KAgTe [#129], neutral point defect Te(Ag), 24-atom supercell, referenced to the pure elements | revPBE (remark: doubtful: it includes the strain energy of another functional's geometry) | formation enthalpy: 2.07 eV